{"compound": "cubic perovskite CsSrF3", "method": "WC", "average electron effective mass [m0]": 0.45}
{"compound": "InSbSeTe2", "system": "sheet, +1.5% biaxial strain in its plane", "method": "GGA-PBE", "average electron effective mass [m0]": 0.31}
{"compound": "α-AsS", "method": "rev-vdW-DF2", "average electron effective mass [m0]": 0.75}
{"compound": "Al6As5Sb", "space_group": "P3m1", "system": "+1% biaxial strain in the (0001) plane, other dimensions held", "method": "GGA-PBE", "average electron effective mass [m0]": 0.09}
{"compound": "B3P2As", "space_group": "Cmc21", "method": "GGA-PBEsol", "remark": "doubtful", "average electron effective mass [m0]": 0.35}
{"compound": "ScGaAl2O6", "space_group": "Cm", "method": "RPBE", "average electron effective mass [m0]": 0.47}
{"compound": "ordered ScGa0.5Al0.5O3", "space_group": "Cm", "method": "GGA-PBEsol", "average electron effective mass [m0]": 0.48}
{"compound": "cubic Cs3Sb", "space_group": "Fm-3m", "system": "+2.4% uniaxial strain along [110], other dimensions held", "method": "GLLB-SC", "average electron effective mass [m0]": 0.34}
{"compound": "KLaZr2O6", "space_group": "I-42m", "system": "+1.6% biaxial strain in the (001) plane", "method": "revTPSS", "average electron effective mass [m0]": 1.43}
{"compound": "ScGaO3", "space_group": "R3c", "method": "vdW-DF-C09", "average electron effective mass [m0]": 0.48}
{"compound": "α-quartz SiO2", "space_group": "P3221", "system": "at 16 GPa", "method": "optB88-vdW", "average electron effective mass [m0]": 0.47, "measured": "SiO2 (amorphous): electron mass = 0.5 m_e (film, tunnelling effective mass, thermally grown thin oxide, Fowler-Nordheim tunnelling)"}
{"compound": "β-ZrNI", "system": "-1% biaxial strain in the (0001) plane", "method": "rev-vdW-DF2", "average electron effective mass [m0]": 0.87}
{"compound": "AlGe2TaO6", "space_group": "Fm-3m", "system": "at 5 GPa", "method": "GGA-PBEsol", "average electron effective mass [m0]": 0.27}
{"compound": "ScBN2", "space_group": "P3m1", "method": "GGA-PBEsol", "remark": "doubtful", "average electron effective mass [m0]": 0.92}
{"compound": "NaCu3O2", "space_group": "R-3m", "method": "GGA-PBEsol", "remark": "doubtful", "average electron effective mass [m0]": 3.11}
{"compound": "Al2ScN3", "space_group": "P3m1", "system": "+3% uniaxial strain along [1-100]", "method": "vdW-DF2", "average electron effective mass [m0]": 0.79}
{"compound": "RbAgIn2Br8", "space_group": "P-1", "system": "at 1 GPa", "method": "GGA-PBEsol", "average electron effective mass [m0]": 0.34}
{"compound": "Ge2CO6", "space_group": "C2", "system": "+4.5% shear strain between [010] and [100]", "method": "r²SCAN", "average electron effective mass [m0]": 0.52}
{"compound": "BaPbZr2O6", "space_group": "P4/mmm", "system": "-0.5% biaxial strain in the (001) plane", "method": "DFT-LDA", "average electron effective mass [m0]": 0.89}
{"compound": "AgNaS", "space_group": "Cmcm", "method": "AM05", "average electron effective mass [m0]": 0.41}
{"compound": "β-SrCN2", "method": "GGA-PBEsol", "average electron effective mass [m0]": 0.58}
{"compound": "h-BN", "space_group": "P63/mmc", "system": "+1% uniaxial strain along [1-100]", "method": "rev-vdW-DF2", "average electron effective mass [m0]": 0.52}
{"compound": "ordered Sc0.5Ga0.25Al0.25N", "space_group": "Imm2", "system": "+0.5% uniaxial strain along [010]", "method": "GGA-PBEsol", "remark": "doubtful", "average electron effective mass [m0]": 0.26}
{"compound": "CaCdCo4O8", "space_group": "F-43m", "method": "GGA-PBE", "average electron effective mass [m0]": 0.94}